Q: What does HSE06 give for La2WO6 (Pmn21)?
A: The ε_inf is 4.03, the refractive index is 2.01, the optical anisotropy Δn is 0.016, the R (below Eg) is 0.112 and the electronic polarisability is 16.3 Å³ per formula unit.

Task: estimate the r2SCAN result for Hf₅CuSb₃ (P6₃/mcm).
Answer: ω_max 214 cm^-1, average phonon frequency 130 cm^-1, equivalent Debye temperature for the first phonon frequency moment 249 K, widest gap in the phonon density of states 0 cm^-1, zero-point vibrational energy 24.1 meV per atom and constant-volume specific heat (Cv, 298 K) 0.164 J g⁻¹ K⁻¹